First-principles data

[DFT (LDA)] tetragonal TiGeO4 (I-4m2): alloy formation enthalpy from the I41/amd parent compounds TiO2 and GeO2 = 12.73 meV atom⁻¹